Computed values

According to SevenNet-0 (machine-learned potential), Ag_K^{0} in trigonal K2AgVCl6 (space group P-3m1) (vs. pure elements, 30 atoms/cell) has an E_f of 3.3 eV.
According to r²SCAN, Ba_K in trigonal K2NaRhH6 (space group P-3m1) (1 of 12 replaced) (remark: doubtful) has a total spin magnetic moment of the cell of 0.333 μB and a maximum spin magnetic moment on a single atom of 0.027 μB.
At the r²SCAN level, Va_Al^{0} in orthorhombic Ti4Al3 (space group Cmmm) (28-atom simulation cell) shows a density of electronic states g(E) within roughly 0.4 eV on either side of the Fermi level of 0.703 states/eV per atom.
According to GGA-PBEsol, orthorhombic Ni6Co2Cu3Al (space group Immm) has a magnetic moment of 0.4 μ_B/atom.